Simulation summary

amorphous Al$_2$O$_3$-HfO$_2$-Nb$_2$O$_5$ (34.7 mol% HfO$_2$ and 17.4 mol% Nb$_2$O$_5$, balance Al$_2$O$_3$)
functional: r2SCAN with HSE06's shift
remark: a learned potential made the glass
theoretical optical band gap E$_g$ from the Tauc plot: 4.508 eV
index of refraction (n) for 633 nm light: 1.937

amorphous Ta90Zr10 oxide
functional: r2SCAN with HSE06's shift
remark: a learned potential made the glass
theoretical optical band gap E$_g$ from the Tauc plot: 4.615 eV
index of refraction (n) for 633 nm light: 2.129

amorphous Y$_2$O$_3$-ZrO$_2$-Al$_2$O$_3$-HfO$_2$ (32.8 mol% Y$_2$O$_3$, 16.4 mol% Al$_2$O$_3$ and 13.4 mol% HfO$_2$, balance ZrO$_2$)
functional: r2SCAN with HSE06's shift
remark: a learned potential made the glass
theoretical optical band gap E$_g$ from the Tauc plot: 5.449 eV
index of refraction (n) for 633 nm light: 1.991

amorphous La$_2$O$_3$-Al$_2$O$_3$-SrO-SiO$_2$ (26 mol% SrO, 18.7 mol% Al$_2$O$_3$ and 11.4 mol% SiO$_2$, balance La$_2$O$_3$)
functional: r2SCAN with HSE06's shift
remark: a learned potential made the glass
theoretical optical band gap E$_g$ from the Tauc plot: 5.376 eV
index of refraction (n) for 633 nm light: 1.917

amorphous Hf$_{0.65}$Zr$_{0.35}$O$_x$N$_y$ (N/(N+O) = 0.39)
functional: r2SCAN with HSE06's shift
remark: a learned potential made the glass
theoretical optical band gap E$_g$ from the Tauc plot: 3.245 eV
index of refraction (n) for 633 nm light: 2.451

amorphous As$_{29}$Ge$_{22}$Sb$_{10}$Te$_{39}$
functional: r2SCAN with HSE06's shift
remark: a learned potential made the glass; this method failed a lab check: Tauc gap, between like materials
theoretical optical band gap E$_g$ from the Tauc plot: 0.551 eV

amorphous Al$_2$O$_3$-B$_2$O$_3$-ZrO$_2$-CaO (22.8 mol% ZrO$_2$, 14.6 mol% CaO and 13 mol% B$_2$O$_3$, balance Al$_2$O$_3$)
functional: r2SCAN with HSE06's shift
remark: a learned potential made the glass
theoretical optical band gap E$_g$ from the Tauc plot: 5.714 eV
index of refraction (n) for 633 nm light: 1.739

amorphous Al$_{0.71}$Ca$_{0.29}$O$_x$N$_y$ (N/(N+O) = 0.35)
functional: r2SCAN with HSE06's shift
remark: a learned potential made the glass
theoretical optical band gap E$_g$ from the Tauc plot: 4.138 eV
index of refraction (n) for 633 nm light: 1.848

amorphous As$_{18}$Ge$_{27}$Te$_{55}$
functional: r2SCAN with HSE06's shift
remark: a learned potential made the glass; this method failed a lab check: Tauc gap, between like materials
theoretical optical band gap E$_g$ from the Tauc plot: 0.608 eV

amorphous Si79Mg21 oxide
functional: r2SCAN with HSE06's shift
remark: a learned potential made the glass
theoretical optical band gap E$_g$ from the Tauc plot: 6.587 eV
index of refraction (n) for 633 nm light: 1.505

amorphous HfO$_2$-Al$_2$O$_3$-SiO$_2$ (23.1 mol% SiO$_2$ and 15.6 mol% Al$_2$O$_3$, balance HfO$_2$)
functional: r2SCAN with HSE06's shift
remark: a learned potential made the glass
theoretical optical band gap E$_g$ from the Tauc plot: 5.745 eV
index of refraction (n) for 633 nm light: 1.863

amorphous Hf45Mg39Zr16 oxynitride with 7% N
functional: r2SCAN with HSE06's shift
remark: a learned potential made the glass
theoretical optical band gap E$_g$ from the Tauc plot: 4.555 eV
index of refraction (n) for 633 nm light: 2.016

amorphous SiO$_2$-GeO$_2$-CaO (34 mol% GeO$_2$ and 11 mol% CaO, balance SiO$_2$)
functional: r2SCAN with HSE06's shift
remark: a learned potential made the glass
theoretical optical band gap E$_g$ from the Tauc plot: 5.579 eV
index of refraction (n) for 633 nm light: 1.567

amorphous Hf71Ta29 oxide
functional: r2SCAN with HSE06's shift
remark: a learned potential made the glass
theoretical optical band gap E$_g$ from the Tauc plot: 4.928 eV
index of refraction (n) for 633 nm light: 2.113

amorphous Y$_2$O$_3$-HfO$_2$-ZrO$_2$ (34 mol% ZrO$_2$ and 30.7 mol% Y$_2$O$_3$, balance HfO$_2$)
functional: r2SCAN with HSE06's shift
remark: a learned potential made the glass
theoretical optical band gap E$_g$ from the Tauc plot: 5.374 eV
index of refraction (n) for 633 nm light: 2.057

amorphous Ge$_5$In$_7$Sb$_{14}$Se$_{74}$
functional: r2SCAN with HSE06's shift
remark: a learned potential made the glass; this method failed a lab check: Tauc gap, between like materials
theoretical optical band gap E$_g$ from the Tauc plot: 1.399 eV